Hf3InN (Pm-3m) was studied in PET-OMAD-S (machine-learned potential), where its energy of formation equals -0.9 eV/atom. SrLi2AsP (#107) was studied in SCAN, where its energy of formation equals -1.0 eV/atom. Al3Rh2Ru (#123) was studied in MACE-MPA-0 (machine-learned potential), where its energy of formation equals -1.0 eV/atom. Within PBEsol, Co2Nb3TiSi4 (#5) is found to have an energy of formation of -0.8 eV/atom. Within MACE-MPA-0 (machine-learned potential), AlCrTi4N2 (#187) is found to have an energy of formation of -1.0 eV/atom. Within HSE06, foordite (SnNb2O6) (remark: doubtful: it includes the strain energy of another functional's geometry) is found to have an energy of formation of -2.5 eV/atom. Within SevenNet-0 (machine-learned potential), IrLi2KH6 (#164) is found to have an energy of formation of -0.5 eV/atom. Within PBEsol, YCaB2S6 (#148) is found to have an energy of formation of -1.0 eV/atom. BiMn2Na3O6 (#5) was studied in rMS-RPBEl (remark: doubtful: it includes the strain energy of another functional's geometry), where its energy of formation equals -1.5 eV/atom. Within r2SCAN, Sr2Ag2SeTeF2 (Cm) is found to have an energy of formation of -2.2 eV/atom. CuRb2Cs3SbAs (#160) was studied in r2SCAN, where its energy of formation equals -0.5 eV/atom. Within LDA, Zn3STe2 (P3m1) is found to have an energy of formation of -0.3 eV/atom.